{"formula": "orthorhombic Li3ClI2", "sg": "Imm2", "xc": "DFT-HSE06", "theoretical Eg [eV]": 5.2}
{"formula": "orthorhombic iodine monochloride (ICl)", "sg": "Cmcm", "case": "substitutional Br on the I site (Br_I), 1 in 16", "xc": "HSE06+D3(BJ)", "theoretical max. energy gap near EF [eV]": 2.566, "theoretical highest occupied to lowest unoccupied eigenvalue gap [eV]": 2.566}
{"formula": "orthorhombic ordered W0.5Mo1.5CuAl5", "sg": "Cmmm", "case": "neutral Cu-on-Mo antisite (Cu_Mo) (next to 12 Al), 32-atom cell", "xc": "DFT-r2SCAN", "N(E) within ~0.4 eV of EF [states/eV per atom]": 0.204}
{"formula": "monoclinic Mo2AsS2", "sg": "P2_1/m", "case": "(110) facet, 11.2 Å film", "xc": "r2SCAN+SOC", "N(E) within ~0.2 eV of EF [states/eV per atom]": 0.487}